| formula | case | functional | remark | quadrupole coupling C_Q of ¹⁷O [MHz] |
|---|---|---|---|---|
| amorphous InGaZnO4 of low density (5.53 g/cm³) | O atom (bonded to 2 In, 1 Ga and 1 Zn at 1.85 to 2.32 Å), defect-free, quenched sample 5 | r2SCAN with semicore states | such values missed their lab check; a learned potential made the glass; the sign means little, as η is near 1 | 2.34 |